Fe5Co2 (I4/mmm)
functional: r2SCAN + SOC
magnetocrystalline anisotropy energy per unit volume: -0.25 MJ/m³
anisotropy energy E_ani: -0.018 meV per magnetic atom

RuMnAs2 (#31)
functional: r2SCAN + SOC
magnetocrystalline anisotropy energy per unit volume: 0.73 MJ/m³
anisotropy energy E_ani: 0.28 meV per magnetic atom
anisotropy field: 3.1 T
magnetic hardness parameter: 1.62
BH_max limit: 69 kJ/m³

RuMn3Ti2 (#194)
functional: r2SCAN + SOC
magnetocrystalline anisotropy energy per unit volume: 0.080 MJ/m³
anisotropy energy E_ani: 0.014 meV per magnetic atom

MoBe2CsF8 (#148)
functional: r2SCAN + SOC
magnetocrystalline anisotropy energy per unit volume: -0.19 MJ/m³
anisotropy energy E_ani: -0.22 meV per magnetic atom

AlInNi2Co2Mn2 (#115)
functional: r2SCAN + SOC
magnetocrystalline anisotropy energy per unit volume: -0.016 MJ/m³
anisotropy energy E_ani: -0.0017 meV per magnetic atom

Ti3VGa2 (Cmmm)
functional: r2SCAN + SOC
magnetocrystalline anisotropy energy per unit volume: 0.023 MJ/m³
anisotropy energy E_ani: 0.013 meV per magnetic atom

Rh4NiCa2As3 (#115)
functional: r2SCAN + SOC
magnetocrystalline anisotropy energy per unit volume: -0.27 MJ/m³
anisotropy energy E_ani: -0.29 meV per magnetic atom

PtCoSr2N (#123)
functional: r2SCAN + SOC
magnetocrystalline anisotropy energy per unit volume: -0.64 MJ/m³
anisotropy energy E_ani: -0.40 meV per magnetic atom

Sn3Pt12Cr (#123)
functional: r2SCAN + SOC
magnetocrystalline anisotropy energy per unit volume: 2.10 MJ/m³

Cu2Pt6Fe (#136)
functional: r2SCAN + SOC
magnetocrystalline anisotropy energy per unit volume: -1.51 MJ/m³
anisotropy energy E_ani: -1.2 meV per magnetic atom

Zn4Ni2Co (#139)
functional: r2SCAN + SOC
magnetocrystalline anisotropy energy per unit volume: 0.045 MJ/m³
anisotropy energy E_ani: 0.025 meV per magnetic atom

Fe2Si (#123)
functional: r2SCAN + SOC
magnetocrystalline anisotropy energy per unit volume: -0.56 MJ/m³
anisotropy energy E_ani: -0.074 meV per magnetic atom

Ni9Cr2Ti (#123)
functional: r2SCAN + SOC
magnetocrystalline anisotropy energy per unit volume: -0.16 MJ/m³
anisotropy energy E_ani: -0.065 meV per magnetic atom

Pt5PdNi6 (#71)
functional: r2SCAN + SOC
magnetocrystalline anisotropy energy per unit volume: 2.18 MJ/m³
anisotropy energy E_ani: 0.36 meV per magnetic atom
anisotropy field: 9.5 T
magnetic hardness parameter: 2.88
BH_max limit: 66 kJ/m³

RhFe8Nb3 (#156)
functional: r2SCAN + SOC
magnetocrystalline anisotropy energy per unit volume: -0.79 MJ/m³
anisotropy energy E_ani: -0.098 meV per magnetic atom

Co3LaSiB (#191)
functional: r2SCAN + SOC
magnetocrystalline anisotropy energy per unit volume: -0.14 MJ/m³
anisotropy energy E_ani: -0.022 meV per magnetic atom

Fe6Rh5Pt (P2/m)
functional: r2SCAN + SOC
magnetocrystalline anisotropy energy per unit volume: 0.027 MJ/m³
anisotropy energy E_ani: 0.0045 meV per magnetic atom

Al9Fe2Ca (#191)
functional: r2SCAN + SOC
magnetocrystalline anisotropy energy per unit volume: 0.060 MJ/m³
anisotropy energy E_ani: 0.039 meV per magnetic atom

Fe2Cr3Si2 (#160)
functional: r2SCAN + SOC
magnetocrystalline anisotropy energy per unit volume: -0.51 MJ/m³
anisotropy energy E_ani: -0.050 meV per magnetic atom

K2MnBr4Cl2 (I4/mmm)
functional: r2SCAN + SOC
magnetocrystalline anisotropy energy per unit volume: 0.43 MJ/m³
anisotropy energy E_ani: 0.67 meV per magnetic atom

V2AuSn (I4/mmm)
functional: r2SCAN + SOC
magnetocrystalline anisotropy energy per unit volume: 0.30 MJ/m³
anisotropy energy E_ani: 0.063 meV per magnetic atom

Co2MgSi (#123)
functional: r2SCAN + SOC
magnetocrystalline anisotropy energy per unit volume: 0.14 MJ/m³
anisotropy energy E_ani: 0.020 meV per magnetic atom

amarantite Fe2O(SO4)2·7H2O
functional: r2SCAN + SOC
magnetocrystalline anisotropy energy per unit volume: 0.035 MJ/m³
anisotropy energy E_ani: 0.035 meV per magnetic atom

Fe2BiYO6 (#146)
functional: r2SCAN + SOC
magnetocrystalline anisotropy energy per unit volume: -0.15 MJ/m³
anisotropy energy E_ani: -0.058 meV per magnetic atom

Na4VSe4 (P42/nmc)
functional: r2SCAN + SOC
magnetocrystalline anisotropy energy per unit volume: 0.035 MJ/m³
anisotropy energy E_ani: 0.049 meV per magnetic atom

GaPtFe2 (#123)
functional: r2SCAN + SOC
magnetocrystalline anisotropy energy per unit volume: 0.21 MJ/m³
anisotropy energy E_ani: 0.035 meV per magnetic atom

SnCrAgS3 (#63)
functional: r2SCAN + SOC
magnetocrystalline anisotropy energy per unit volume: 0.11 MJ/m³
anisotropy energy E_ani: 0.088 meV per magnetic atom

AuCoZr (#63)
functional: r2SCAN + SOC
magnetocrystalline anisotropy energy per unit volume: 0.12 MJ/m³
anisotropy energy E_ani: 0.037 meV per magnetic atom

VTiC2 (#194)
functional: r2SCAN + SOC
magnetocrystalline anisotropy energy per unit volume: -0.030 MJ/m³
anisotropy energy E_ani: -0.0071 meV per magnetic atom

Cr2C (#60)
functional: r2SCAN + SOC
magnetocrystalline anisotropy energy per unit volume: 0.089 MJ/m³
anisotropy energy E_ani: 0.0088 meV per magnetic atom

Ir12Mn3Cr (#123)
functional: r2SCAN + SOC
magnetocrystalline anisotropy energy per unit volume: -4.97 MJ/m³
anisotropy energy E_ani: -1.7 meV per magnetic atom

Mo2VCsO8 (#164)
functional: r2SCAN + SOC
magnetocrystalline anisotropy energy per unit volume: 0.056 MJ/m³
anisotropy energy E_ani: 0.080 meV per magnetic atom